First-principles data

Formula & Case & Method & Maximally elongated Cu–Cu bond length at maximum stress [Å] & Radius of the biggest void at the stress peak, to the nearest nucleus [Å] & Largest shear offset between neighbouring atoms at the highest stress [Å] \\
\hline
Σ5 [001]-axis symmetric tilt grain boundary with (310) boundary plane in fcc Cu & pulled along its normal at 0 K with the lateral lattice held, 40-site bicrystal 3.6 Å across at its narrowest with boundaries 12 Å apart, 520 eV cutoff, strain counted from the clean bicrystal's length & r²SCAN & 4.07 & 2.2 & 0.2 \\